Computed values

| Compound | System | Method | Remark | Mean length of the stretching bonds [Å] |
|---|---|---|---|---|
| hydroxylated (101) face of α-cristobalite SiO2 with 4.9 OH nm⁻² present as single silanols | band of the O-H stretch of OH bonded to Si (the lower in wavenumber of 2 such; one mode per cell) at the reacting site after the step O-SiMe3* + Si2Cl6 → O-Si(SiCl3)Cl2* + SiMe3Cl (earlier: SiMe3(NMe2) binds at O-H and loses NMe2 as HNMe2; SiCl3 = trichlorosilyl), cell area 1.6 nm² | DFT (PBEsol) | the product may have lower forms | 0.974 |